Simulation summary

At the HSE06 on r2SCAN geometries level, an O atom (bonded to 1 In and 2 Zn; 3.23 Å from the defect) at interstitial H (charge -1; as H on metal; nearest metals In at 1.7 Å, In at 3.0 Å, Ga at 3.2 Å, In at 3.3 Å and Zn at 3.6 Å) in low-density amorphous InGaZnO4 (4.75 g/cm³) (remark: such values missed their lab check; a learned potential made the glass; usually not the lowest form at this charge) shows a ¹⁷O quadrupolar coupling constant C_Q of 5.71 MHz.
At the DFT-r2SCAN level, P substituting for Ti in an off-center position in titanium disilicide [#63] shows a relaxation volume in a 216-site supercell of 8.2 Å3, a minimum interatomic distance between the defect atom and Si of 2.31 angstrom, a displacement of the P defect atom from its site center of 0.71 angstrom and a Bader charge on the P point-defect atom of -1.53 e.
At the ωB97M-V/SMD//B3LYP-D4 with 12 explicit outer waters and a learned potential's vibrations level, the aqueous conversion of [Cu(C6H4O2)(OH)(H2O)]⁻ (square planar, doublet, ligand bound by 2 phenolic O) to [Cu(C6H4O2)(OH)(H2O)2]⁻ (square pyramidal, doublet, ligand bound by 2 phenolic O) (balanced by liquid water; ligand, in any protonation state: catecholate) (remark: not checked against measurements; unsure by about 10 kJ/mol) shows a standard free energy change ΔG° at 25 °C of 4.0 kJ/mol.
According to PBE0-D3(BJ)/SMD//B3LYP-D4, the aqueous cleavage of the Si-N bond of Si(NH2)2F-NHSiH3 (a cluster model of silicon nitride) by water (helped by ethylenediamine) (3 further explicit waters, etchant at 1 mol/L, associative path) (remark: this method missed its lab check) has a Gibbs energy change ΔG for forming the prereaction complex from the separated reactants at 25 °C of 16.1 kJ/mol, a Gibbs free energy change at 25 °C from the separated reactants to transition state 1 (Si-O bond-forming step) of 46.8 kJ/mol, a relative free energy ΔG of the adduct IM1 at 25 °C (separated reactants taken as zero) of 30.1 kJ/mol, a G_rel of the 2nd TS (H transfer, 25 °C, reference: reactants at infinite separation) of 28.8 kJ/mol, a relative free energy at 25 °C of the adduct formed as the second intermediate, with the sum of the isolated reactants set to zero of 13.7 kJ/mol and a free energy of the third activated complex (H transfer) relative to the sum of the individual reactant free energies at 25 °C of 23.5 kJ/mol.
According to PBEsol on rescaled r2SCAN geometries, the C-N pair (interstitial C and interstitial N) in Ir [Fm-3m] (108-site supercell, 2.16 Å apart, sharing 3 host neighbours, C beside 6 Ir, N beside 4 Ir) (remark: not checked against measurements; may not be converged with the cell's size) has a pair binding energy (positive when binding is favorable) of -1.291 eV.
At the r2SCAN ΔSCF level, the complex formed by Si on the N site and the O interstitial in beta-silicon nitride (charge -1, on the N site with 3 Si at 1.73 to 1.74 Å, atom: O with 2 Si at 1.64 to 1.81 Å, part of the defect) (remark: such values missed their lab check) shows an O 1s BE shift referenced to the oxygen-on-nitrogen defect with charge +1 of -4.78 eV, an O 1s initial-state CLS vs. O_N (q = +1) of -4.56 eV and a final-state contribution to the O 1s core-level shift relative to O on the N site in charge state +1 of -0.22 eV.
According to transition-state theory on optB88-vdW//r2SCAN+rVV10, the reaction [C6H6N]* + HfCpCl3 → Cl* + [C6H6N]Hf(C5H5)Cl2 (HfCpCl3 = trichloro(cyclopentadienyl)hafnium) at a full inhibitor layer of aniline (bound by aniline → C6H6N* + ½ H2; 5.4 per nm²), less one molecule per cell, on bare Cu(111) (1.48 nm² cell, gas at 10 Pa) (remark: not checked against measurements; a lower path may exist; with estimated vibrations) has a log10 of the net rate per site in s⁻¹ at 150 °C, for this reaction in the absence of competing ones of -26.3, a log10 of the net rate per site in s⁻¹ at 250 °C, for this reaction in the absence of competing ones of -21.5 and a log10 of the net rate per site in s⁻¹ at 350 °C, for this reaction in the absence of competing ones of -18.2.
According to LAK on r2SCAN geometries, Si (Fd-3m) with Bi on 0.463% of the Si sites (2.3×10²⁰ cm⁻³) (periodic array of neutral dopants, at the undoped r2SCAN lattice, no spin-orbit coupling) (remark: not checked against measurements) has a ΔEV on doping (host-core aligned) of -0.008 eV, a VBM spectral weight of 100 %, a proportion of the VBM wavefunction residing on Bi of 0.8 %, a doping-induced conduction band edge shift (aligned at the host cores) of -0.034 eV, a retained spectral weight at the conduction band minimum (CBM) of 96 % and a CBM weight on Bi of 2.7 %.
At the transition-state theory on r2SCAN-D4//ωB97M-V level, the gas-phase reaction InI3 + H2O → InI2(OH) + HI (remark: not checked against measurements; the saddle lies below the separated products; the barrier from the reactants' complex may be much higher) shows a lg(k′/s⁻¹) at 200 °C and 100 Pa coreactant partial pressure, pseudo-first-order of -4.6, a lg(k′/s⁻¹) at 300 °C and 100 Pa coreactant partial pressure, pseudo-first-order of -3.1 and a lg(k′/s⁻¹) at 400 °C and 100 Pa coreactant partial pressure, pseudo-first-order of -2.1.
According to binary-encounter-Bethe (BEB) theory on Hartree-Fock orbitals with an ωB97M-V threshold, gaseous Ni(CO)3(PH3) (name: tricarbonyl(phosphine)nickel) (remark: not checked against measurements; its ionization threshold is unsure; Hartree-Fock's electronic state may differ from DFT's) has an ionization rate constant Kiz for Maxwellian electrons at Te = 2 eV of 3e-16 m³/s, an ionization rate constant Kiz for Maxwellian electrons at Te = 3 eV of 2.1e-15 m³/s, an ionization rate constant Kiz for Maxwellian electrons at Te = 5 eV of 1.3e-14 m³/s and an ionization rate constant Kiz for Maxwellian electrons at Te = 10 eV of 7.8e-14 m³/s.
According to rev-vdW-DF2//r2SCAN+rVV10, the removal of one surface atom as SiCl2(g) on Si(100)-(2×1), with one H on each dimer atom, after replacing 6.8 H per nm² by Cl (1.18 nm² cell) (remark: not checked against measurements; an upper bound) has a removal energy at the easiest site found, with any ligands taken from the surface of 4.84 eV.
According to RPBE ΔSCF on r2SCAN+rVV10 geometries, an Al atom (bonded to C and 2 Cl, and to Ni of the surface) of intact adsorbed AlMeCl2 on bare (110) face of NiAl (coverage 1.08 per nm²) (remark: not checked against measurements) has a core-level Al 2p3/2 binding-energy shift (relative to Al bonded to C and 2 Cl in gaseous AlMeCl2, after adding the adsorbate-free surface's work function) of -3.44 eV.
At the DFT-HSE06 level, the complex formed by F incorporated on the C sublattice and a C vacancy in 4H-silicon carbide (4H polytype, charge 0, spin 1/2, on the quasi-cubic site of C and the quasi-cubic site of C, about C1 symmetry, nucleus: Si with 3 C at 1.88 to 1.96 Å and 1 Si at 2.43 Å, 2.96 Å from the atom with the most spin) shows a local spin population from Voronoi analysis of 0.033 electrons, a s-projected spin magnetization within the atom's PAW sphere of 0.006 electrons, a Np↑ − Np↓ in the atom's PAW sphere of 0.009 electrons and a d contribution to the site's PAW-sphere spin magnetisation of 0.001 electrons.
According to r2SCAN+rVV10, w-AlN:La with La at 8.33% of cation sites ((0001) film at -3% biaxial strain, one quasi-random Al44La4N48 cell) has an average Born effective charge of Al perpendicular to the c axis of 2.57 e, a mean transverse (Born) effective charge Z*T of Al for displacement and polarization along c of 2.71 e, an average Born effective charge of La perpendicular to the c axis of 3.84 e, a mean transverse (Born) effective charge Z*T of La for displacement and polarization along c of 3.99 e, an average Born effective charge of N perpendicular to the c axis of -2.67 e and a mean transverse (Born) effective charge Z*T of N for displacement and polarization along c of -2.81 e.
At the HSE06-D3(BJ)//r2SCAN+rVV10 level, the reaction N-H* + Mo(MeCp)(CO)2(NO) → N-Mo(CO)2(NO)* + MeCpH (Mo(MeCp)(CO)2(NO) = dicarbonyl(methylcyclopentadienyl)(nitrosyl)molybdenum) on AlN(0001) with every outermost Al atom capped, 75% by NH2 and 25% by NH3 (1.00 nm² cell) (remark: not checked against measurements; the gaseous product is hardly bound there; the polar slab has an unscreened field) shows a reaction energy with the products still adsorbed, referenced to the separated reactants of 1.95 eV.
At the transition-state theory with Eckart tunneling on ωB97M-V//ωB97X-D3(BJ) level, gas-phase silyl group transfer between WF6 and SiH4 producing W(SiH3)F5 and HF (remark: not checked against measurements) shows a log10 P_rxn (per collision, T = 100 °C, high-pressure limit) of -34.2, a log10 P_rxn (per collision, T = 200 °C, high-pressure limit) of -27.7, a log10 P_rxn (per collision, T = 300 °C, high-pressure limit) of -23.4 and a log10 P_rxn (per collision, T = 400 °C, high-pressure limit) of -20.3.
At the DFT-PBEsol level, Ni solute at the Σ5(210)[001] STGB in bcc Mo (one solute atom per 0.89 nm²) (remark: only its sign in r2SCAN was checked against measurements) shows a Rice-Wang ΔW_sep per solute, most favorable free-surface site on either side of the fracture (< 0 embrittling) of -0.30 eV.
According to DFT-PBEsol, Li2RhAl [#216] (remark: not checked against measurements) has a ρ₀λ product (constant mean free path approximation) of 9.50 ×10⁻¹⁶ Ω m².
According to DFT-r2SCAN, interstitial F in amorphous Ga-Zn oxide (Ga:Zn = 5:1) (charge -1, as a fluoride ion, with F bonded to Ga at 1.96 Å, Zn at 2.04 Å) (remark: a learned potential made the glass) has a highest defect-mode frequency in the harmonic, fixed-host approximation of 395 cm⁻¹ and an atoms-in-molecules (AIM) charge on that fluorine atom of -0.80 e.
According to ωB97M-V//PBE0-D3(BJ), the gas-phase reaction SiMe3(NEtMe) → SiHMe3 + MeN=CHMe (remark: not checked against measurements) has a one-step activation enthalpy at 298 K of 323.1 kJ/mol, an activation Gibbs energy ΔG‡ at 298 K and 1 bar for a single step of 324 kJ/mol, an activation Gibbs energy ΔG‡ at 500 K and 1 bar for a single step of 324 kJ/mol and an activation Gibbs energy ΔG‡ at 700 K and 1 bar for a single step of 325 kJ/mol.
At the rev-vdW-DF2 level, the surface reaction CoCl2_ads + Si_ads → CoCl_ads + SiCl_ads on Si-terminated CoSi2(111) shows a transition-state Co–Cl bond length for the bond being broken of 3.50 angstrom, a Cl-Si bond length in the transition state (forming bond) of 2.96 angstrom, a magnitude of the imaginary frequency at the transition state in the rigid-slab approximation of 109 cm⁻¹, a Bader charge on the adsorbate in the transition state (net) of -1.05 e and a ZPVE correction to the forward barrier height of -0.01 eV.
According to rev-vdW-DF2//r2SCAN+rVV10, ethanol adsorbed on amorphous Ta2O5 film surface with an areal OH density of 4.7/nm² (1.27 nm² cell) (remark: not checked against measurements; one patch of a glass that a learned potential made; the slab has a lower form) has an adsorption energy of the intact molecule, negative when bound of -1.05 eV.
According to HSE06 on r2SCAN geometries, interstitial lithium at an a-type threading edge dislocation (TED) in gallium nitride [#186] (Burgers vector 1/3⟨11-20⟩, line along [0001], glide plane (1-100), core structure: 5/7 ring, one defect per 10.4 Å of line) (remark: not checked against measurements) has a most stable charge state at the dislocation core with the Fermi level 51% of the way up the gap of 1 e, a lowest-formation-energy charge state in the bulk crystal, EF − EV = 51% of Eg of 1 e, a charge transition level ε(+1/0) at the dislocation core, relative to the bulk VBM of 1.79 eV and a charge transition level ε(0/-1) at the dislocation core, relative to the bulk VBM of 2.27 eV.
At the rev-vdW-DF2//r2SCAN+rVV10 level, the originally bare (0001) face of alpha-Al2O3 after uptake of 5.1 HF molecules per square nanometer (1.37 nm² cell) (remark: a rebuilt layer, which a real surface needn't reach) shows a ΔE_vac vs. the unmodified surface (referenced to the potential deep in the slab) of 1.70 eV.
At the DFT-r2SCAN level, Vac_Al migration in vanadium aluminum carbide [#194] (self-diffusion) (remark: this method missed its lab check; diffusion in real samples may be far faster) shows a Q with thermal equilibrium vacancies (relative to bulk Al) of 3.80 eV.
According to ωB97M-V//PBE0-D3(BJ), the gas-phase reaction InH2Br → InH + HBr (remark: not checked against measurements) has a 298 K reaction enthalpy of 145.5 kJ/mol, a Gibbs free energy of reaction at 298 K and 1 bar of 110 kJ/mol, a Gibbs free energy of reaction at 500 K and 1 bar of 86 kJ/mol and a Gibbs free energy of reaction at 700 K and 1 bar of 63 kJ/mol.
According to ωB97M-V//ωB97X-D3(BJ), gaseous PdOCl (name: chlorooxopalladium) has an energy change of the anion on relaxation from the neutral geometry of -0.07 eV.
At the DFT-HSE06 level, amorphous indium gallium zinc oxide (In:Ga:Zn = 2:3:1 in atomic ratio) with interstitial hydrogen (remark: a learned potential made the glass; not checked against measurements; some of its traps are shallow in r2SCAN, and may ionise in a larger cell) shows a site-to-site spread (1σ) in the energy of an OH group next to two trapped electrons, referenced to the hydride, for charge state -1 of 0.39 eV.
At the transition-state theory on HSE06-D3(BJ)//r2SCAN+rVV10 level, MoO2Cl2 adsorbed on a full inhibitor layer of (dimethylamino)trimethylsilane (bound by SiMe3(NMe2) + H* → SiC3H9* + C2H7N; 2.8 per nm²), less one molecule per cell, on amorphous SiO2 film surface with an areal OH density of 4.1/nm² (1.45 nm² cell, gas at 10 Pa) (remark: not checked against measurements; one patch of a glass that a learned potential made; the slab has a lower form; with estimated vibrations) shows a lg θeq for molecular adsorption at 400 °C, with no reactions considered of -8.8.
At the HSE06 on r2SCAN+rVV10 geometries level, Hf0.5Zr0.5O2 in space group Pca2₁ (No. 29) ((001) film at -3% biaxial strain, one quasi-random Hf16Zr16O64 cell, uniform polarization reversal with oxygen crossing the cation planes, through Pbcm) shows a theoretical electronic band gap (at the transition state) of 5.49 eV.
At the r2SCAN + SOC level, CaIn [I4/mmm] (r2SCAN structure) shows a ballistic conductance per unit area across the (001) plane of 0.501 ×10¹⁵ S/m², a ballistic conductance per unit area across the (100) plane of 0.216 ×10¹⁵ S/m², a ballistic conductance per unit area across the (110) plane of 0.236 ×10¹⁵ S/m², a ballistic conductance per unit area across the (101) plane of 0.412 ×10¹⁵ S/m² and a ballistic conductance per unit area across the (111) plane of 0.376 ×10¹⁵ S/m².
According to optB88-vdW//rev-vdW-DF2, cyclo[CCCH2CHCHCHCHCH] on Si-terminated IrSi(011) (axes b < a < c) (remark: the same calculation in rev-vdW-DF2 missed its lab check) has a formation energy referenced to gas-phase CH4 and H2 of 8.76 eV.